DFT results

Compound	Space group	System	Method	Remark	Surface energy [J/m²]	measured
Bi$_4$Au$_3$Sm$_3$	I$\bar{4}$3d	(411) surface	r2SCAN+rVV10	may be polar	1.12	-
normal spinel Al$_2$MgO$_4$	-	(100) surface, another termination	DFT-r2SCAN	may be polar	2.47	Al2MgO4 (spinel, Fd-3m): mean surface energy 1.8 J/m² (surface enthalpy, average over faces, derived indirectly, oxide melt solution calorimetry)